Computed values

crystal, case, method, remark, point-defect segregation energy from bulk TiSi2 (negative if exothermic) [eV]
diffusion of the pair of substitutional Zn and a vacancy on Si sites along the (011) twin boundary in C54 TiSi2, "a shortest, c longest", DFT (PBEsol), not checked against measurements, -0.54